| compound | space group | functional | cell volume per atom [Å^3/atom] |
|---|---|---|---|
| Mo4SSe7 | P3m1 | rVV10 | 20.9 |
| tetragonal Pt2CoAl3 | P4/mmm, No. 123 | PET-OMat-S (machine-learned potential) | 13.7 |